When an arsenic-on-tin substitution in rhombohedral Au-Cu-Sn compound AuCu5Sn6 (space group R-3) (1 in 12) is calculated with GGA-PBEsol, the density of electronic states g(E) within roughly 0.4 eV on either side of the Fermi level is 0.343 states/eV per atom.
When rhombohedral HfZr2NbN4 (hafnium zirconium niobium nitride) (space group R-3m) is calculated with GGA-PBEsol, the elastic stiffness constant C33 is 449.1 GPa, the elastic stiffness constant C44 is 213.9 GPa, the Poisson's ratio (Voigt–Reuss–Hill average) is 0.258, the polycrystalline longitudinal sound velocity is 7.382 km s⁻¹, the transverse sound velocity vt of the polycrystalline aggregate is 4.217 km s⁻¹ and the θD from the mean sound velocity is 620.8 K.
We ran r2SCAN+SOC on a neutral Sb-on-In antisite (site 3 of 3) in In3Al5P6Sb2 (space group Cm) (48-atom cell) and found that its density of electronic states g(E) within roughly 0.4 eV on either side of the Fermi level is 0.075 states/eV per atom.
When a neutral native zinc interstitial in monoclinic Pt-Au-Zn compound Pt4AuZn10 (space group C2/m) (45-atom cell) is calculated with SG4, the density of electronic states g(E) within roughly 0.4 eV on either side of the Fermi level is 0.334 states/eV per atom.
When cubic Na2LiRhH6 (sodium lithium rhodium hydride) (space group Fm-3m) is calculated with DFT-LDA, the Voigt–Reuss–Hill shear modulus is 36.94 GPa, the E_VRH is 87.80 GPa, the elastic stiffness constant C11 is 92.00 GPa, the elastic stiffness constant C12 is 24.44 GPa, the elastic stiffness constant C44 is 39.21 GPa and the Poisson's ratio (Voigt–Reuss–Hill average) is 0.188.
We ran vdW-DF-cx on a trigonal Hf-Nb-Al compound Hf3NbAl2(11-20) slab (space group P-3m1) (9.5 Å film) and found that its computed bandgap is 0.00 eV.
We ran r²SCAN on a hafnium-on-vanadium substitution in tetragonal Ta2VSi2 (tantalum vanadium silicide) (space group P4/mbm) (1 in 6) and found that its energy of substitution is -0.07 eV.
When a gallium-on-lead substitution in orthorhombic PbO2 (lead oxide) (space group Pnma) (1 in 8) is calculated with r²SCAN, the energy of substitution is -0.11 eV.
We ran GGA-PBEsol on a rhombohedral Nb-Ir compound Nb7Ir6(10-11) slab (space group R-3m) (8.9 Å film) and found that its work function Φ is 4.51 eV.
When a neutral zinc monovacancy (site 2 of 4) in trigonal Ta-Mo-Zn compound Ta3MoZn8 (space group P3m1) (36-atom cell, from the pure elements) is calculated with r2SCAN+SOC (remark: doubtful: it includes the strain energy of another functional's geometry), the defect formation enthalpy ΔHf is 2.09 eV.
We ran MS-PBEl on a neutral Zn vacancy (site 1 of 3) in Mg2Zn5O7 (space group Imm2) (28-atom cell) and found that its net spin magnetic moment per cell is 2 μB and its largest atomic spin magnetic moment is 0.351 μB.
When the (110) surface plane of tetragonal NiAlS2 (nickel aluminum sulfide) (space group I-42d) (3.7 Å film) is calculated with HSE, the largest atomic spin magnetic moment is 0.904 μB.